Computed values

Task: estimate the DFT-LDA result for Hf4S2Se5Te (P3m1).
Answer: density of states within about 0.4 eV of the Fermi level 0.164 states/eV per atom